Calculations on SnSi3 (space group P-3m1) (at 6 GPa) with r²SCAN yield a volumetric strain of -6.557 %. Calculations on RbAu₃Te₂ (space group No. 164) with GGA-PBEsol yield a volume per atom of 31.9 Å³/atom.